## a-SiCN:H with 39 at.% H (modeled as Si36N22C28H54), reaction Si-C + H2 → Si-H + H-C of one molecule with one Si-C bond, attack at the Si of one SiN2C2 unit, 1.95 Å bond picked for low saddle-point energy, leaving C attached to 1 H and 3 Si at 85°, 108° and 122° to this bond
r²SCAN on r²SCAN+rVV10 geometries results
remark: not checked against measurements; the glass is a bond-switching model
insertion energy of the intact molecule from the gas phase to a site beside the bond in the empty glass: -0.05 eV

## orthorhombic Rh2Si (rhodium silicide) in Pnma, vacancy on the rhodium sublattice
PBEsol + transition-state theory with r²SCAN vibrations results
remark: the same calculation in r2SCAN missed its lab check on diffusion in compounds
base-10 logarithm of the c-axis defect diffusivity in cm²/s at 300 °C: -15.9

## silicon nitride wet-etch step in which water, aided by H3PO4, cleaves the Si-N bond of the model cluster Si(OH)2F-NHSiH3 in aqueous solution, 3 additional explicit water molecules, 1 M etchant, associative mechanism
ωB97M-V/SMD//B3LYP-D4 results
remark: this method missed its lab check; ωB97M-V's Si-N barriers are far below those from measured etch rates
gas-phase ΔEel part of the activation Gibbs energy at 25 °C: -98.8 kJ mol⁻¹
continuum solvation contribution to the Gibbs energy of activation at 25 °C: 73.2 kJ mol⁻¹
zero-point vibrational energy (ZPVE) contribution to the Gibbs energy of activation at 25 °C: 8.0 kJ mol⁻¹
thermal contribution to the activation enthalpy (excluding zero-point energy) at 25 °C: -5.9 kJ mol⁻¹
contribution of the entropy of activation to ΔG‡ at 25 °C (−TΔS‡): 68.0 kJ mol⁻¹

## Gd,Ta co-doped antipolar orthorhombic Pbca HfO2 with 12.5% Gd and 12.5% Ta on the cation sites, no applied stress, one SQS realization with cell contents Hf24Gd4Ta4O64
r²SCAN+rVV10 results
remark: not checked against measurements
short lattice constant of the pseudocubic cell: 5.025 Å
intermediate pseudo-cubic cell parameter: 5.082 Å
maximum pseudocubic lattice parameter: 5.241 Å

## CH3C(CH)O adsorbed on the N/Ti-terminated TiN(100) surface
rev-vdW-DF2 results
remark: this method missed its lab check
E_form (ref. CH4(g), H2O(g), H2(g)): 2.55 eV

## O/RuAl(110) with 12.0 O atoms nm⁻² adsorbed on the originally clean surface, removal of one surface atom as Ru(g), 1.00 nm^2 surface supercell
RPBE//r²SCAN+rVV10 results
remark: not checked against measurements; a rebuilt layer, which a real surface needn't reach; an upper bound; r2SCAN+rVV10's magnetism here may be an artefact; this coverage is unstable against its neighbours, or a lower structure was missed
ΔE_removal at the most favorable site found, with any ligands drawn from the surface: 6.37 eV

## hydrogen-passivated Si0.5Ge0.5(100)-2×1 surface with a single H bonded to every dimer atom, etch step (*Ge)(*GeH)(*Si)SiH + HF(g) → (*GeH)(*Si)SiHF + *GeH (HF breaking the Si-Ge back bond), Si site, nearest neighbors before the step: H 1.49 Å, Si 2.36 Å, Ge 2.40 Å, Ge 2.45 Å, bond broken: 2.40 Å, cell area: 1.22 nm²
transition-state theory on RPBE//r²SCAN+rVV10 results
remark: r2SCAN+rVV10 missed its lab check on barriers; one random arrangement of the alloy
decadic logarithm of the barrier-crossing frequency per vacant site in s⁻¹ from the gas at 1 Torr and 25 °C: -22.0
decadic logarithm of the barrier-crossing frequency per vacant site in s⁻¹ from the gas at 1 Torr and 250 °C: -11.2
decadic logarithm of the barrier-crossing frequency per vacant site in s⁻¹ from the gas at 1 Torr and 600 °C: -5.3

## fluorinated alpha-Al2O3(0001), 10.2 F/nm², reaction Al(C2H5)2* + F* + Zn(C2H5)2(g) → Al(C2H5)3* + ZnF(C2H5)(g) at a top Al atom (originally bonded to 3 F and 3 O), reconstructed surface, 1.37 nm² cell
rev-vdW-DF2//r²SCAN+rVV10 results
remark: not checked against measurements; a state may be metastable; the starting site has a lower form; the surface has many rebuilt forms, and lower ones may exist
ligand uptake energy (negative = exothermic): 1.10 eV

## CF4/(2×1)-O/Mo(110) with half a monolayer of threefold-site O, intact molecule, surface coverage 0.89 nm^-2
vdW-DF2 results
remark: not checked against measurements
E_slab+ads − E_slab − E_ads,free: -0.21 eV

## a free-standing (101) film of 8 cation layers cut from polar orthorhombic (Pca21) Hf0.5Zr0.5O2, polar axis c, Hf and Zr in alternate planes, at -3% biaxial strain, with 1 × (OH⁻ added on the positive face and H⁺ added on the negative face) per 35 Å² cell
r²SCAN+rVV10 results
remark: not checked against measurements
average bond distance in metal layer 1 counting from the positively polarised surface: 2.060 Å
average bond distance in metal layer 2 counting from the positively polarised surface: 2.149 Å
average bond distance in metal layer 3 counting from the positively polarised surface: 2.130 Å
average bond distance in metal layer 4 counting from the positively polarised surface: 2.119 Å
average bond distance in metal layer 5 counting from the positively polarised surface: 2.118 Å
average bond distance in metal layer 6 counting from the positively polarised surface: 2.118 Å

## orthorhombic Rh-Bi compound RhBi3 in Pnma, r2SCAN cell and atomic positions, with c > a > b
r²SCAN results
remark: without dispersion, so weakly bound layers or chains may lie too far apart
G/A (ballistic) across (001): 0.287 ×10¹⁵ S/m²
G/A (ballistic) across (100): 0.258 ×10¹⁵ S/m²
G/A (ballistic) across (010): 0.424 ×10¹⁵ S/m²
G/A (ballistic) across (110): 0.402 ×10¹⁵ S/m²
G/A (ballistic) across (101): 0.280 ×10¹⁵ S/m²
G/A (ballistic) across (011): 0.408 ×10¹⁵ S/m²

## AlClI adsorbed on Al-terminated Al3Ti(110)
r²SCAN+rVV10//rev-vdW-DF2 results
remark: the same calculation in rev-vdW-DF2 missed its lab check
formation energy w.r.t. Al(s) + HCl(g) + HI(g) + H2(g): -3.64 eV